First-principles data

Compound; Space group; Theory; Formation energy [eV atom⁻¹]
orthorhombic SrGa2Te4; Cccm, orthorhombic; PET-OMat-S (machine-learned potential); -0.75
rhombohedral Mg2Hg5S7; R3m, rhombohedral; MACE-MPA-0 (machine-learned potential); -0.49
monoclinic SrOF; C2/m, monoclinic; r2SCAN meta-GGA; -3.16
rhombohedral Pb2SnBr6; R-3m, rhombohedral; r2SCAN+rVV10; -1.15
tetragonal TaTiRu6; P4/mmm, tetragonal; r2SCAN meta-GGA; -0.20
rhombohedral Ba4TeSe3; R-3m, rhombohedral; SevenNet-l3i5 (machine-learned potential); -2.00
tetragonal MgZr2Zn; P4/mmm, tetragonal; MS2; -0.07
In2Al3P3Sb2; R3m; DFT (PBEsol); -0.22